First-principles data

InGaZnO₄ (amorphous, low density, 5.24 g/cm³), H atom (neighbours Ga at 1.62 Å (which has 4 O); nearest O at 2.50 and 2.51 Å) at interstitial H (charge -1; as H on metal; nearest metals Ga at 1.6 Å, Zn at 2.4 Å, Zn at 2.4 Å, Zn at 2.8 Å and In at 3.0 Å) | LAK on r²SCAN geometries (remark: such values missed their lab check, which had only other elements; a learned potential made the glass; usually not the lowest form at this charge) | C_Q (e²qQ/h) of ²H: 0.062 MHz | asymmetry parameter η of the electric field gradient tensor: 0.16